First-principles data

| Crystal | Case | Theory | Remark | Result |
|---|---|---|---|---|
| Si (silicon) | Mo_Si center, neutral, 2 unpaired electrons | HSE06 (partly with r2SCAN force constants) + T-matrix | not checked against measurements; leaves out scattering by the defect's spin or reorientation; from a small supercell, whose images affect the defect strongly | ν_res for phonon scattering 2.4 THz |
| amorphous In2O3 | - | r2SCAN | a learned potential made the glass | high-frequency dielectric constant 4.51; density 6.77 g/cm³ |
| the gas-phase dissociative electron attachment e⁻ + TiF4(OH2) → TiF3(OH2) + F⁻ | - | PBE0-D3(BJ)//ωB97X-D3(BJ) | not checked against measurements | thermodynamic threshold energy at 0 K 2.13 eV |
| amorphous ternary oxide containing indium and gallium in a mole ratio of 1 to 2 | O atom (neighbours Ga at 1.91 Å (which has 4 O), Ga at 1.92 Å (5 O), In at 2.18 Å (6 O); 3.41 Å from the defect) at an O vacancy (charge +2; the missing O was bonded to 4 In; nearest metals In at 2.0 Å, In at 2.2 Å, In at 2.5 Å, Ga at 3.2 Å and In at 3.5 Å) | HSE06 on r2SCAN geometries | such values missed their lab check; a learned potential made the glass; includes a lasting rearrangement of the glass | ¹⁷O quadrupole coupling constant (C_Q) 4.71 MHz; asymmetry ηQ of the quadrupole coupling tensor 0.42 |